Computed values

r2SCAN ΔSCF on r2SCAN+rVV10 geometries run on (-111)-oriented monoclinic HfO2 after surface hydroxylation (2.3 × 10¹⁴ terminal and 2.3 × 10¹⁴ bridging OH groups/cm²), surface Hf atom (bonded to 6 O, and to O of the adsorbate; 1.6 Å below the adsorbate-free surface's top heavy atom; one of 3 alike) beside intact adsorbed Co(CO)3(NO), areal coverage of 0.76 per square nanometer (remark: its lab check passed, but had no case like this; its calibration, in a metal, may not carry over; a bond of the surface opens; less sure for a transition metal in a compound) finished: E_B(Hf 4f7/2) (adsorbate-free surface E_vac = 0, calibrated to one experimental line) = 21.50 eV